At the rev-vdW-DF2 on r²SCAN+rVV10 geometries level, one Ti atom on suspended single-layer h-BN with a 21.8° tilt GB made of 5-7 rings, B-B bonded (remark: not checked against measurements; assumes that the spin changes freely) shows a barrier to pass through the sheet from where it lands (from above) of 1.93 eV and a barrier to pass through the sheet from where it lands (from below) of 2.03 eV.
At the HSE06 on r²SCAN+rVV10 geometries level, a vacancy of O at the 180° domain wall on (100) in polar orthorhombic (Pca21) HfO2 (with the tetragonal pattern kept and the polar layers in register, charge +2, defect at (0.25, 0.25, 0.25) of the non-polar parent's cell, 4-fold O site, one defect per 51 Å² of wall) (remark: not checked against measurements; the fixed cell favours places midway through a step; uncorrected for its images' field, which can attract the wall) shows a binding energy to the wall (positive if they attract) of 0.290 eV.
According to ωB97M-V without VV10//ωB97X-D3(BJ), gaseous GeF2I2 (name: difluorodiiodogermane) has a dipole moment of 2.27 D.
At the r²SCAN+rVV10//rev-vdW-DF2 level, the CFO adsorbate on Rh(111) (remark: the same calculation in rev-vdW-DF2 missed its lab check; the slab's lower magnetic state isn't used) shows a formation energy (against H2O(g), CH4(g), HF(g) and H2(g)) of 1.60 eV.
At the r²SCAN ΔSCF level, a nearest-neighbor N$_\text{O}$–N$_\text{O}$ pair in rutile germania (charge +2, atom: Ge with 4 O at 1.72 to 1.97 Å and 1 N at 1.82 Å, 1.8 Å from the defect) (remark: such values missed their lab check) shows a core-level Ge 2p binding-energy shift (relative to the perfect crystal) of 0.62 eV, an initial-state part of the Ge 2p shift (relative to the perfect crystal) of 0.85 eV and a final-state (screening) part of the Ge 2p shift (relative to the perfect crystal) of -0.23 eV.
At the binary-encounter-Bethe (BEB) theory on Hartree-Fock orbitals with an ωB97M-V threshold level, gaseous WSF4 (name: tetrafluorosulfidotungsten) (remark: not checked against measurements; Hartree-Fock's electronic state may differ from DFT's) shows a peak total electron-impact ionization cross section of 9.95 Å² and an electron energy at the peak of the ionization cross section of 102 eV.
At the HISS level, O interstitial in 5:1:6 (In:Ga:Zn) amorphous In-Ga-Zn oxide (remark: a learned potential made the glass; not checked against measurements, and a related check on crystals missed) shows a standard deviation over sites of the transition level (0/-2) of 0.22 eV and a standard deviation over sites of the transition level above valence band (0/-2) of 0.22 eV.
At the PBEsol level, diffusion of the Ti self-interstitial along the (101) twin boundary in C54 TiSi2 (with a the shortest axis and c the longest) (remark: not checked against measurements; may depend on the cell's width) shows a migration barrier (along [-101]) of 1.01 eV.